Simulation summary

| Crystal | Case | Functional | Remark | Result |
|---|---|---|---|---|
| OH⁻ attack on SiH(SiH3)2-H (a cluster representing silicon) with Si–H cleavage in water | associative alternative to the lowest reaction path identified, at 1 M etchant with 2 more explicit waters | r²SCAN-D4/SMD//B3LYP-D4 | this method missed its lab check | Gibbs energy barrier at 25 °C (largest rise from the reactants or any minimum reached first) 53.1 kJ/mol |
| OH⁻ attack on Si(SiH3)2(OH)-H (a cluster representing silicon) with Si–H cleavage in water | microsolvated by 3 extra waters, 1 mol/L etchant, associative route | LC-ωPBE-D3(BJ)/SMD//B3LYP-D4 | this method missed its lab check | Gibbs energy barrier at 25 °C (largest rise from the reactants or any minimum reached first) 56.0 kJ/mol; log10 of the Eyring rate per bond in s⁻¹ (25 °C, 1 mol/L of etchant) 3.0 |